DFT results

single Cu adatom on Cu(111) with 25% of the surface-layer atoms replaced by Pd
functional: DFT (PBEsol)
remark: the same calculation in r2SCAN+rVV10 missed its lab check on metal adatoms; the added element's arrangement is assumed
adatom adsorption energy, E_ads = E(slab+atom) − E(slab) − E(atom): -3.065 eV

single Ru adatom on Ru(0001) with 25% of the surface-layer atoms replaced by Al
functional: RPBE
remark: the same calculation in r2SCAN+rVV10 missed its lab check on metal adatoms; functionals disagree on its spin; the added element's arrangement is assumed
adatom adsorption energy, E_ads = E(slab+atom) − E(slab) − E(atom): -4.780 eV

individual copper adatom on a two-monolayer pseudomorphic rhodium film on Ir(111)
functional: r2SCAN+rVV10
remark: this method missed its lab check on metal adatoms; the program warned about an electronic state; the slab's magnetism may be an artefact; the added element's arrangement is assumed
adatom adsorption energy, E_ads = E(slab+atom) − E(slab) − E(atom): -3.504 eV

single Mo adatom on the W(110) surface alloy with 25 at.% Pt in the outermost layer
functional: DFT (PBEsol)
remark: the same calculation in r2SCAN+rVV10 missed its lab check on metal adatoms; the added element's arrangement is assumed
adatom adsorption energy, E_ads = E(slab+atom) − E(slab) − E(atom): -6.313 eV

single Ni adatom on uncoated AlN(10-10)
functional: rev-vdW-DF2
remark: the same calculation in r2SCAN+rVV10 missed its lab check on metal adatoms; the program warned about an electronic state; functionals disagree on its spin
adatom adsorption energy, E_ads = E(slab+atom) − E(slab) − E(atom): -3.012 eV

isolated Si adatom on a 1T-HfS2 monolayer
functional: DFT (PBEsol)
remark: not checked against measurements
adatom adsorption energy, E_ads = E(slab+atom) − E(slab) − E(atom): -3.249 eV

one Cu atom adsorbed on O-covered TiN(111) (1 ML O at the positions of the next N plane)
functional: RPBE
remark: the same calculation in r2SCAN+rVV10 missed its lab check on metal adatoms; an idealized termination
adatom adsorption energy, E_ads = E(slab+atom) − E(slab) − E(atom): -1.081 eV

single P atom adsorbed on Co(0001)
functional: r2SCAN+rVV10
remark: not checked against measurements; the program warned about an electronic state
adatom adsorption energy, E_ads = E(slab+atom) − E(slab) − E(atom): -4.773 eV

isolated C atom adsorbed on the clean α-Al2O3(0001) surface
functional: rev-vdW-DF2
remark: not checked against measurements
adatom adsorption energy, E_ads = E(slab+atom) − E(slab) − E(atom): -2.503 eV

single Ag atom adsorbed on Pd(111)
functional: DFT (PBEsol)
remark: the same calculation in r2SCAN+rVV10 missed its lab check on metal adatoms
adatom adsorption energy, E_ads = E(slab+atom) − E(slab) − E(atom): -2.724 eV

a single Al adatom on Pt(111)
functional: RPBE
remark: the same calculation in r2SCAN+rVV10 missed its lab check on metal adatoms
adatom adsorption energy, E_ads = E(slab+atom) − E(slab) − E(atom): -4.425 eV

single O atom adsorbed on Ta(110)
functional: r2SCAN+rVV10
remark: not checked against measurements
adatom adsorption energy, E_ads = E(slab+atom) − E(slab) − E(atom): -8.291 eV